{"formula": "GaIrNiTi", "sg": "I-4m2, #119", "xc": "DFT (r2SCAN)", "imaginary dielectric function ε2 (interband only) at 3 eV": 18, "imaginary dielectric function ε2 (interband only) at 5 eV": 11}
{"formula": "Pd9Hf2Y", "sg": "P4/mmm, #123", "xc": "DFT (r2SCAN)", "imaginary dielectric function ε2 (interband only) at 3 eV": 24, "imaginary dielectric function ε2 (interband only) at 5 eV": 9.1}
{"formula": "Dy5Ge3B", "sg": "P63/mcm, #193", "xc": "DFT (r2SCAN)", "imaginary dielectric function ε2 (interband only) at 0.5 eV": 35, "imaginary dielectric function ε2 (interband only) at 0.75 eV": 25, "imaginary dielectric function ε2 (interband only) at 1 eV": 24, "imaginary dielectric function ε2 (interband only) at 1.25 eV": 24, "imaginary dielectric function ε2 (interband only) at 1.5 eV": 19, "imaginary dielectric function ε2 (interband only) at 2 eV": 15}
{"formula": "Sm3Cu4Ge4", "sg": "Immm", "xc": "DFT (r2SCAN)", "imaginary dielectric function ε2 (interband only) at 3 eV": 17, "imaginary dielectric function ε2 (interband only) at 5 eV": 9.3}
{"formula": "Pd2NiSb4", "sg": "C2/m, #12", "xc": "DFT (r2SCAN)", "imaginary dielectric function ε2 (interband only) at 0.5 eV": 99, "imaginary dielectric function ε2 (interband only) at 0.75 eV": 59, "imaginary dielectric function ε2 (interband only) at 1 eV": 39, "imaginary dielectric function ε2 (interband only) at 1.25 eV": 31, "imaginary dielectric function ε2 (interband only) at 1.5 eV": 29, "imaginary dielectric function ε2 (interband only) at 2 eV": 25}
{"formula": "Ni7Nd2P4", "sg": "Pmn21, #31", "xc": "DFT (r2SCAN)", "imaginary dielectric function ε2 (interband only) at 3 eV": 11, "imaginary dielectric function ε2 (interband only) at 5 eV": 8.0}
{"formula": "GaIrNiHf", "sg": "I-4m2, #119", "xc": "DFT (r2SCAN)", "imaginary dielectric function ε2 (interband only) at 3 eV": 16, "imaginary dielectric function ε2 (interband only) at 5 eV": 14}
{"formula": "SnNb3S6", "sg": "P63/mcm", "xc": "DFT (r2SCAN)", "imaginary dielectric function ε2 (interband only) at 3 eV": 11, "imaginary dielectric function ε2 (interband only) at 5 eV": 14}
{"formula": "CrB-type manganese monoboride", "xc": "DFT (r2SCAN)", "imaginary dielectric function ε2 (interband only) at 3 eV": 16, "imaginary dielectric function ε2 (interband only) at 5 eV": 9.6}
{"formula": "MgHf3Ir4", "sg": "R-3m", "xc": "DFT (r2SCAN)", "imaginary dielectric function ε2 (interband only) at 3 eV": 12, "imaginary dielectric function ε2 (interband only) at 5 eV": 16}
{"formula": "La6AsP2Se3", "sg": "C2/m", "xc": "r2SCAN+rVV10", "imaginary dielectric function ε2 (interband only) at 3 eV": 5.0, "imaginary dielectric function ε2 (interband only) at 5 eV": 7.9}
{"formula": "AuAgTeS3", "sg": "P21/m, #11", "xc": "DFT (r2SCAN)", "imaginary dielectric function ε2 (interband only) at 3 eV": 12, "imaginary dielectric function ε2 (interband only) at 5 eV": 6.2}
{"formula": "SrPdGa4", "sg": "Pmma", "xc": "DFT (r2SCAN)", "imaginary dielectric function ε2 (interband only) at 0.5 eV": 37, "imaginary dielectric function ε2 (interband only) at 0.75 eV": 31, "imaginary dielectric function ε2 (interband only) at 1 eV": 34, "imaginary dielectric function ε2 (interband only) at 1.25 eV": 42, "imaginary dielectric function ε2 (interband only) at 1.5 eV": 37, "imaginary dielectric function ε2 (interband only) at 2 eV": 27}
{"formula": "Sn3Ni2Ca3", "sg": "C2/m, #12", "xc": "DFT (r2SCAN)", "imaginary dielectric function ε2 (interband only) at 0.5 eV": 54, "imaginary dielectric function ε2 (interband only) at 0.75 eV": 44, "imaginary dielectric function ε2 (interband only) at 1 eV": 28, "imaginary dielectric function ε2 (interband only) at 1.25 eV": 22, "imaginary dielectric function ε2 (interband only) at 1.5 eV": 17, "imaginary dielectric function ε2 (interband only) at 2 eV": 11}
{"formula": "Sc5Al2Bi", "sg": "I4/mcm", "xc": "DFT (r2SCAN)", "imaginary dielectric function ε2 (interband only) at 0.5 eV": 55, "imaginary dielectric function ε2 (interband only) at 0.75 eV": 34, "imaginary dielectric function ε2 (interband only) at 1 eV": 37, "imaginary dielectric function ε2 (interband only) at 1.25 eV": 35, "imaginary dielectric function ε2 (interband only) at 1.5 eV": 23, "imaginary dielectric function ε2 (interband only) at 2 eV": 14}
{"formula": "Zn3La4Si", "sg": "P4/mmm, #123", "xc": "DFT (r2SCAN)", "imaginary dielectric function ε2 (interband only) at 3 eV": 11, "imaginary dielectric function ε2 (interband only) at 5 eV": 5.5}
{"formula": "InPt2Mg8", "sg": "C2/m, #12", "xc": "DFT (r2SCAN)", "imaginary dielectric function ε2 (interband only) at 3 eV": 7.8, "imaginary dielectric function ε2 (interband only) at 5 eV": 3.0}
{"formula": "In5Sc4Ba", "sg": "P4/mmm, #123", "xc": "DFT (r2SCAN)", "imaginary dielectric function ε2 (interband only) at 0.5 eV": 39, "imaginary dielectric function ε2 (interband only) at 0.75 eV": 39, "imaginary dielectric function ε2 (interband only) at 1 eV": 41, "imaginary dielectric function ε2 (interband only) at 1.25 eV": 31, "imaginary dielectric function ε2 (interband only) at 1.5 eV": 24, "imaginary dielectric function ε2 (interband only) at 2 eV": 18}
{"formula": "YInSn", "sg": "Cmcm", "xc": "DFT (r2SCAN)", "imaginary dielectric function ε2 (interband only) at 0.5 eV": 72, "imaginary dielectric function ε2 (interband only) at 0.75 eV": 46, "imaginary dielectric function ε2 (interband only) at 1 eV": 39, "imaginary dielectric function ε2 (interband only) at 1.25 eV": 29, "imaginary dielectric function ε2 (interband only) at 1.5 eV": 26, "imaginary dielectric function ε2 (interband only) at 2 eV": 19}
{"formula": "Al9Pd2Y", "sg": "I41/amd, #141", "xc": "DFT (r2SCAN)", "imaginary dielectric function ε2 (interband only) at 0.5 eV": 144, "imaginary dielectric function ε2 (interband only) at 0.75 eV": 102, "imaginary dielectric function ε2 (interband only) at 1 eV": 65, "imaginary dielectric function ε2 (interband only) at 1.25 eV": 48, "imaginary dielectric function ε2 (interband only) at 1.5 eV": 38, "imaginary dielectric function ε2 (interband only) at 2 eV": 27}
{"formula": "Pt7Y3Ge2", "sg": "Cmmm, #65", "xc": "DFT (r2SCAN)", "imaginary dielectric function ε2 (interband only) at 0.5 eV": 50, "imaginary dielectric function ε2 (interband only) at 0.75 eV": 39, "imaginary dielectric function ε2 (interband only) at 1 eV": 30, "imaginary dielectric function ε2 (interband only) at 1.25 eV": 28, "imaginary dielectric function ε2 (interband only) at 1.5 eV": 27, "imaginary dielectric function ε2 (interband only) at 2 eV": 20}
{"formula": "ScMgCa2Se4", "sg": "P2/m, #10", "xc": "DFT (r2SCAN)", "imaginary dielectric function ε2 (interband only) at 3 eV": 0.20, "imaginary dielectric function ε2 (interband only) at 5 eV": 7.0}
{"formula": "Bi2Pd2Ba", "sg": "P4/nmm, #129", "xc": "r2SCAN+rVV10", "imaginary dielectric function ε2 (interband only) at 0.5 eV": 81, "imaginary dielectric function ε2 (interband only) at 0.75 eV": 38, "imaginary dielectric function ε2 (interband only) at 1 eV": 28, "imaginary dielectric function ε2 (interband only) at 1.25 eV": 18, "imaginary dielectric function ε2 (interband only) at 1.5 eV": 12, "imaginary dielectric function ε2 (interband only) at 2 eV": 6.7}
{"formula": "Cu3Ba", "sg": "Pmmn, #59", "xc": "DFT (r2SCAN)", "imaginary dielectric function ε2 (interband only) at 0.5 eV": 69, "imaginary dielectric function ε2 (interband only) at 0.75 eV": 48, "imaginary dielectric function ε2 (interband only) at 1 eV": 28, "imaginary dielectric function ε2 (interband only) at 1.25 eV": 22, "imaginary dielectric function ε2 (interband only) at 1.5 eV": 17, "imaginary dielectric function ε2 (interband only) at 2 eV": 10}